| formula | system | theory | remark | C_Q(¹⁷O) [MHz] |
|---|---|---|---|---|
| low-density a-InGaZnO4 (ρ = 5.24 g/cm³) | O atom (bonded to 2 Ga and 1 Zn; 3.05 Å from the defect) at an O vacancy holding one H (charge +1; as H on metal; the missing O was bonded to 2 In and 2 Zn; nearest metals Zn at 1.7 Å, In at 2.3 Å, Zn at 2.4 Å, In at 2.8 Å and Zn at 4.3 Å) | LAK on r2SCAN geometries | such values missed their lab check; a learned potential made the glass; includes a lasting rearrangement of the glass | 3.45 |